First-principles data

Formula; Symmetry; System; Theory; Remark; Result
the reaction CH2CH2CHC* → CHCH2CHC* + H* on Rh(211); -; -; rev-vdW-DF2; -; "C-H distance in the transition state (breaking bond) 1.63 Å; magnitude of the transition state's imaginary frequency (rigid slab) 789 cm-1; net Bader charge on the adsorbate in the transition state -0.43 e; zero-point correction to the forward barrier -0.14 eV"
clean TiSi₂(001) with the C54 structure; -; full inhibitor layer of (dimethylamino)trimethylsilane (bound by SiMe3(NMe2) → SiC3H9* + C2H6N*), surface cell area 1.57 nm², 1.3 molecules nm⁻²; RPBE//r²SCAN+rVV10; "r2SCAN+rVV10 missed its lab check on layers' densities and losses; the slab has a lower form"; "mean reaction energy per molecule 0.35 eV; reaction energy of putting back the most weakly held molecule 0.41 eV"
loss of Cl from Al(CH₃CH(CH₂)CH₃)Cl* to form Al(CH₃CH(CH₂)CH₃)* and Cl* on the mixed Al/Ir termination of IrAl(110); -; -; RPBE//rev-vdW-DF2; -; activation barrier from the adsorbed reactant 0.25 eV
atomic Cl adsorbed on Ru/Si-terminated CsCl-type RuSi(110); -; -; rev-vdW-DF2; this method missed its lab check on binding energies; "harmonic free energy of adsorption at 10 Pa (200 °C) -2.09 eV; harmonic free energy of adsorption at 10 Pa (300 °C) -1.89 eV; harmonic free energy of adsorption at 10 Pa (400 °C) -1.69 eV"
Si(110), with one H on each top Si atom; -; "O atom (in ClMoO2; bonded to Mo; one of 2 alike) of the adsorbed product of the step Si-H* + MoO2Cl2 → Si-MoO2Cl* + HCl, coverage 0.80 per nm²"; r²SCAN ΔSCF on r²SCAN+rVV10 geometries; "its lab check passed, but had no case like this; the product may have lower forms; less sure, as electrons probably drifted into a level that the hole pulls down"; core-level O 1s binding energy (from the vacuum level of the adsorbate-free surface, calibrated to one measured line) 535.35 eV
adsorbate-free Mo (110) facet; -; "N atom (in C5H15N2Si; bonded to 2 C and Si, and to Mo of the surface) of reacted SiMe2(NMe2)2 (split into C5H15N2Si (on Mo) and CH3 (on Mo)), surface concentration Γ = 0.89 nm⁻²"; RPBE ΔSCF on r²SCAN+rVV10 geometries; "its lab check passed, but had no case like this; other products may be lower"; core-level N 1s binding energy (from the Fermi level, calibrated to one measured line) 399.10 eV
Si₃Ge (P-4m2) with a substitutional Sb concentration of 7.5×10²⁰/cm³ (2.08% of Si lattice sites); -; ordered alloy, periodic array of neutral dopants, site beside 2 Si and 2 Ge, at the undoped r2SCAN lattice, site symmetry mm2, no spin-orbit coupling; r2SCAN; "the same calculation in HSE06 missed its lab check; another form is close in energy, and other methods may prefer it"; calculated change in the band gap (undoped host with as many electrons in jellium) -0.001 eV
gaseous V(O)Me⁺; -; doublet, cation of: methyloxovanadium; ωB97X-D3(BJ); -; "Hirshfeld charge on the V atom 1.09 e; Hirshfeld charge on the O atom -0.17 e; Hirshfeld charge on the methyl ligand 0.08 e; Hirshfeld spin population on the V atom 1.14; Hirshfeld spin population on the O atom -0.12; Hirshfeld spin population on the methyl ligand -0.03"
a-InGaZnO₄ obtained at a quenching rate of 270 K ps⁻¹; -; "Ga atom (bonded to 4 O; 3.45 Å from the defect) at an O vacancy (charge 0; the missing O was bonded to 1 In, 1 Ga and 2 Zn; nearest metals In at 1.6 Å, Zn at 1.8 Å, Ga at 2.3 Å, Zn at 2.8 Å and Ga at 3.4 Å)"; LAK on r²SCAN geometries; "such values missed their lab check; a learned potential made the glass"; quadrupole coupling C_Q of ⁷¹Ga 13.6 MHz
Ru; P63/mmc; free-standing 0.7 nm thick (10-10) film, 6 atomic layers, both faces Ru-terminated and cut 0.78 Å above the next layer, with 8.7 F atoms/nm² adsorbed in an ordered layer on the top face; r2SCAN; "not checked against measurements; magnetic here, unlike the bulk, perhaps spuriously"; adsorption energy per F atom (against ½ F2, negative if bound, without zero-point energy) -3.13 eV
carborundum; P6₃mc; 4H, relaxed (pure) shear in the (11-20)[0001] system; r2SCAN; past the first instability in r2SCAN; "true shear stress (at 35% shear strain) 45.5 GPa; true shear stress (at 36.5% shear strain) 46.0 GPa; true shear stress (at 38.5% shear strain) 45.3 GPa"
an O vacancy near the interface of Si4O5N2 on Si(001); -; 0.3 Å into the amorphous Si4O5N2 from interface 1, total charge 0, reaction: Si-Si + NH3 → Si-NH2 + H-Si; HSE06; "one path at one site in one model; an end point may not be fully relaxed; more than one step, with one saddle converged; not checked against measurements"; energy of the transition state relative to the neutral site alone and NH3 in the gas 2.09 eV
surface reaction CH₃CH₂CH₂N(CH₃)CH₃_ads → CH₃CHCH₂N(CH₃)CH₃_ads + H_ads on NiSi(111), Ni/Si termination; -; -; r²SCAN+rVV10//rev-vdW-DF2; not checked against measurements; reaction energy (each species adsorbed separately) -0.64 eV
cubic Y2O3; Ia-3; vacancy of Y, charge -2, spin 1/2, on the Y site with 6 O at a mean 2.28 Å, about C1 symmetry, nucleus: O with 4 Y at 2.26 to 2.33 Å, 2.79 Å from the atom with the most spin; HSE06; this charge is never the stable one; net p spin on the atom (in its PAW sphere) 0.037 electrons
Co(0001) (clean surface); -; ordered monolayer of the sulfonic acid C8H18O3S (R-SO3H → RSO3* + ½ H2, R = octyl), packing density 4.76 molecules/nm², 1 per supercell; BEEF-vdW on rev-vdW-DF2 geometries; "this kind of calculation missed its lab check; such changes were mostly too negative"; change in work function on coating -0.61 eV
amorphous indium-gallium oxide (3:1 In:Ga); -; In atom (bonded to 6 O at 2.03 to 2.56 Å), pristine structure from quench run 2; r²SCAN with semicore states; "such values missed their lab check, which had only other elements; a learned potential made the glass"; quadrupole coupling C_Q of ¹¹⁵In -205 MHz